{"formula": "polar orthorhombic HfO2", "sg": "Pca2_1", "case": "Mg-for-Hf substitution", "xc": "r2SCAN with HSE06 band edges", "remark": "a further charge may be stable", "q_max (stable charge states) [e]": 0.00, "lower limit of the stable charge states [e]": -2}
{"formula": "amorphous Ga-Zn mixed oxide with a molar Ga-to-Zn ratio of 5:1", "case": "O atom (bonded to 3 Ga at 1.84 to 1.90 Å), defect-free, quenched sample 2", "xc": "HSE06 on r2SCAN geometries", "remark": "such values missed their lab check; a learned potential made the glass", "oxygen-17 quadrupolar coupling C_Q [MHz]": 4.58}
{"formula": "MoOCl(ads) → MoCl(ads) + O(ads) on the Mo(111) surface", "xc": "harmonic transition-state theory on rev-vdW-DF2", "remark": "this method missed its lab check on barriers", "log10 of the forward rate coefficient in s⁻¹ at 200 °C": 4.8, "log10 of the forward rate coefficient in s⁻¹ at 300 °C": 6.2, "log10 of the forward rate coefficient in s⁻¹ at 400 °C": 7.2, "log10(k_rev/s⁻¹) at 300 °C, per site at unit coverages": 7.1}
{"formula": "amorphous SiO2 with a surface Si-CH3 density of 4.1 nm⁻²", "case": "C atom (in a molecule with no bond to the surface; bonded to 3 H and C; one of 2 alike) of intact adsorbed Hf(MeCp)2Me(OMe), coverage 0.69 per nm²", "xc": "r2SCAN on r2SCAN+rVV10 geometries", "remark": "one small patch, and a learned potential made the glass", "ground-state q_Bader(C) [e]": -0.02, "C Bader charge (core-hole state, incl. hole charge) [e]": -1.12, "ΔN_Bader of the adsorbate (core-hole state minus ground state, overestimates charge transfer)": 0.03, "range (max − min) of C 1s shifts over like atoms in the initial-state approximation [eV]": 0.14}
{"formula": "H/Si(100)-(2×1) with H-Si-Si-H dimers", "case": "etch step (*Si)2(*SiH)SiH + HCl(g) → (*Si)(*SiH)SiHCl + *SiH (HCl breaking the Si-Si back bond; biaxially strained by +2%), 1.23 nm² cell", "xc": "r2SCAN+rVV10", "remark": "this method missed its lab check on barriers", "reaction barrier measured from the adsorbed initial state [eV]": 1.26, "transition-state energy minus the sum of the isolated reactant energies [eV]": 1.07, "Ea,rev [eV]": 1.38, "overall Ea (max. rise from any state to a later state) [eV]": 1.26}
{"formula": "low-density a-InGaZnO4 (ρ = 5.53 g/cm³)", "case": "H atom (neighbours Ga at 1.55 Å (which has 3 O); nearest O at 2.68 and 2.81 Å) at an O vacancy holding one H (charge +1; as H on metal; the missing O was bonded to 3 In and 1 Ga; nearest metals Ga at 1.9 Å, In at 2.5 Å, In at 2.5 Å, In at 2.6 Å and Ga at 3.3 Å)", "xc": "HSE06 on r2SCAN geometries", "remark": "such values missed their lab check, which had only other elements; a learned potential made the glass", "NQCC C_Q for ²H [MHz]": 0.083, "EFG tensor asymmetry": 0.05}
{"formula": "I/Co(0001) adlayer system with atomic I", "case": "0.85 nm² cell", "xc": "rev-vdW-DF2", "WF at 8.2 per nm² [eV]": 4.66, "mean net charge per adsorbate from Bader analysis, coverage 8.2 per nm² [e]": -0.22}
{"formula": "surface reaction H2O(ad) → OH(ad) + H(ad) on ethylbenzene-modified Ru(0001) (1.3 molecules nm⁻²)", "case": "1.59 nm² cell, PhEt: ethylbenzene", "xc": "harmonic transition-state theory on optB88-vdW//rev-vdW-DF2", "remark": "the same calculation in rev-vdW-DF2 missed its lab check on clean surfaces' barriers; any barrier to entering the layer is left out", "common logarithm of the reaction probability per surface collision from the gas phase at 300 °C, layer blocking not included": -2.2}
{"formula": "dissociation of adsorbed SiH3Cl into adsorbed SiH2Cl and H on the Co/Si-terminated CoSi(100) surface", "xc": "harmonic transition-state theory on RPBE//rev-vdW-DF2", "remark": "it probably has a faster way to split", "log10 of the forward rate coefficient in s⁻¹ at 200 °C": 10.2, "log10 of the forward rate coefficient in s⁻¹ at 300 °C": 10.8, "log10 of the forward rate coefficient in s⁻¹ at 400 °C": 11.2, "log10(k_rev/s⁻¹) at 300 °C, per site at unit coverages": 10.0, "log10 of the reactive sticking coefficient at 300 °C": -0.2}
{"formula": "hydroxylated m-ZrO2(-111) with 4.5 × 10¹⁴ bridging OH/cm²", "case": "reaction O-H* + Ru(dmbd)(CO)3 → O-Ru(CO)3(dmbd·H)* (Ru(dmbd)(CO)3 = tricarbonyl(2,3-dimethylbutadiene)ruthenium), 1.33 nm² cell", "xc": "ωB97M-V//r2SCAN+rVV10", "remark": "not checked against measurements", "ΔEr for forming the adsorbed products from the non-interacting reactants, with the surface annealed [eV]": -0.36}
{"formula": "anatase TiO2/SnO2 (001) superlattice", "case": "3 and 1 cation planes in turn, stress-free, space group P-4m2, the ideal anatase cell's axes a ≤ b", "xc": "PBEsol", "remark": "not checked against measurements", "unit-cell edge length a [angstrom]": 3.806, "lattice parameter b [angstrom]": 3.806, "unit-cell dimension c [angstrom]": 9.914, "formula unit volume Vfu [Å3]": 35.90}
{"formula": "amorphous 3:1:2 indium-gallium-zinc oxide", "case": "O atom (bonded to 1 In, 1 Ga and 2 Zn; 3.25 Å from the defect) at interstitial H (charge +1; as a hydroxyl; nearest metals Zn at 2.3 Å, Zn at 2.3 Å, In at 2.6 Å, In at 2.9 Å and In at 3.0 Å)", "xc": "HSE06 on r2SCAN geometries", "remark": "such values missed their lab check; a learned potential made the glass", "oxygen-17 quadrupolar coupling C_Q [MHz]": -3.00}